Calculations on the (110) surface plane of CrTi$_2$Zr$_2$N$_5$ in I4/mmm, #139 (t$_{film}$ = 4.4 Å) with BLYP yield a spin polarization near E$_F$ of -5.87 % and a maximum local spin moment of 3.039 Bohr magnetons. With hybrid DFT (HSE06), we obtain for BiScSr$_2$O$_6$ in R$\bar{3}$, #148 a ΔE$_f$ of -2.52 eV atom⁻¹. With optB86b-vdW, we obtain for a neutral Si vacancy ($\mathrm{V_{Si}}$) (next to 5 Si, 4 Ti and 1 W) in WTi$_3$Si$_8$ in C222, #21 (24-atom supercell, elemental reference states) (remark: doubtful: it includes the strain energy of another functional's geometry) a formation energy of 1.99 eV. With DFT-PBEsol, we obtain for Au$_3$Pd$_3$Sc in R$\bar{3}$, #148 (remark: without LO-TO splitting) a highest-frequency Γ mode without LO–TO splitting of 214 cm⁻¹. With DFT-PBEsol, we obtain for the (010) surface plane of MoTa$_2$HfC$_4$ in C2/m, #12 (t$_{film}$ = 6.3 Å) a surface formation energy of 3.38 J m-2. Calculations on a substitutional Zn impurity at the Ga site ($\mathrm{Zn_{Ga}}$) (site 1 of 2) in Ga$_2$B$_3$N$_5$ in Cm, #8 (on 1 of 6 sublattice sites) with DFT (r2SCAN) yield a cell parameter a of 9.213 Å, a b-axis length of 2.737 Å, a c-axis lattice parameter of 7.004 Å, an average nearest-neighbor distance at the 4-coordinate dopant site of 1.946 Å and a per-atom volume change ΔV/V$_0$ of -0.341 %. Calculations on the (100) surface plane of PtV$_2$Si$_2$ in P4/mbm, #127 (t$_{film}$ = 9.3 Å) with DFT-PBEsol yield a vacuum work function of 4.19 eV. Calculations on a neutral O vacancy (site 2 of 2) in ScGe2TaO8 in I-4 (24-atom cell, from the pure elements) with r2SCAN+D3(BJ)-ATM yield a formation energy of 4.12 eV. Calculations on Co$_8$RhTa$_3$ in P2/m, #10 with SOGGA yield a mean density of states in a window of roughly ±0.4 eV centred on E$_F$ of 1.078 states/eV per atom. With TM, we obtain for PdZr$_6$Se$_2$ in P$\bar{6}$2m, #189 a mean density of states in a window of roughly ±0.2 eV centred on E$_F$ of 0.566 states/eV per atom. With DFT (LDA), we obtain for the (001) surface plane of Fe$_4$B$_3$ in C2/c, #15 (t$_{film}$ = 3.7 Å) a magnetic moment of 1.01 μ_B/atom. Calculations on PtCoIr$_2$ in P4mm, #99 with vdW-DF2 yield a mean density of states in a window of roughly ±0.2 eV centred on E$_F$ of 1.131 states/eV per atom, an average Fermi velocity of 3.907 10⁵ m/s, a spin polarization near E$_F$ of -14.97 % and a maximum local spin moment of 1.202 Bohr magnetons. Calculations on F substituting for Cl in a sheet of ZrSe2Cl2 (25% F) with HISS (remark: doubtful) yield an electron affinity χ of 3.89 eV. With DFT-PBEsol, we obtain for Zn$_4$MgS$_4$Te in R3m, #160 a lowest q = 0 optical phonon frequency ν$_{opt}$ (minus sign if imaginary) of 32.87 cm⁻¹. With MACE-MPA-0 (machine-learned potential), we obtain for a substitutional Fe impurity at the Rh site ($\mathrm{Fe_{Rh}}$) (next to 12 Ir) in Rh$_3$Ir$_7$ in P$\bar{1}$, #2 (on 1 of 9 sublattice sites) a ΔE$_{sub}$ of -0.11 eV. With DFT (r2SCAN), we obtain for a substitutional Co impurity at the Ir site ($\mathrm{Co_{Ir}}$) in PdIrTi$_6$ in Pm$\bar{3}$, #200 (on 1 of 4 sublattice sites) a mean density of states in a window of roughly ±0.4 eV centred on E$_F$ of 1.302 states/eV per atom. Calculations on Cd substituting for Ga in GaAl4P2As3 in R3m (1 in 4) with hybrid DFT (HSE06) (remark: doubtful: differences from other cells or methods may come from unequal k-meshes, smearings or other settings) yield a calculated widest DOS gap near the Fermi level E$_F$ of 1.406 eV, a total spin moment m$_s$ of the cell of 0.000 Bohr magnetons and a maximum local spin moment of 0.000 Bohr magnetons. Calculations on a substitutional Au impurity at the Mo site ($\mathrm{Au_{Mo}}$) in scheelite-type MoBaO$_4$ (on 1 of 4 sublattice sites) with rMS-RPBEl yield a total spin moment m$_s$ of the cell of 3 Bohr magnetons and a maximum local spin moment of 0.612 Bohr magnetons. Calculations on a neutral Cd vacancy ($\mathrm{V_{Cd}}$) (site 3 of 3) in Cd$_5$MgTe$_6$ in R3, #146 (24 atoms per supercell) with DFT (r2SCAN) yield an average outward relaxation of the first-neighbor shell around the defect of -0.169 Å and a displacement d$_{max}$ of the most displaced host atom of 0.261 Å. With HSE06+D3(BJ), we obtain for a 2D sheet of OsOCl$_2$ in Immm, #71 (2-layer slab) a calculated band-gap energy of 0.00 eV. With DFT (r2SCAN), we obtain for AlInAsSb in R3m, #160 a V/N of 28.9 Å^3/atom. Calculations on the (001) surface plane of Ga$_2$CdGeO$_6$ in C2/c, #15 (t$_{film}$ = 10.5 Å) with DFT (r2SCAN) yield a nearest-neighbor distance averaged over all atoms of 1.850 Å, a slab thickness between the outermost nuclei of 9.742 Å and a min. internuclear distance of 1.754 Å. Calculations on KAsF$_4$ in C2, #5 with hybrid DFT (HSE06) yield a calculated band-gap energy of 6.27 eV. Calculations on S substituting for O in ZrSiO4 in I41/amd (1 in 32) with DFT-PBEsol (remark: doubtful: the cell isn't fully relaxed) yield a ΔE$_{sub}$ of 5.13 eV.